DFT results

When Hf2TaNbGe2 (Immm) (+3% shear strain between [001] and [010]) is calculated with HSEsol+SOC, the calculated bandgap energy is 0.00 eV.

When In3AlN3As (No. 156) is calculated with HSE06, the cell volume per atom is 17.0 Å^3/atom.

When ZnScAlSe3Te (No. 1) is calculated with GW (G0W0 from r2SCAN), the calculated minimum direct energy gap is 2.995 eV.

We ran DD-PBE0 on beta-gallium(II) sulfide (No. 194) (+3% uniaxial strain along [11-20], other dimensions held) and found that its calculated bandgap energy is 2.41 eV. When unstrained GaS (P63/mmc) is measured, the band gap is 2.5 eV.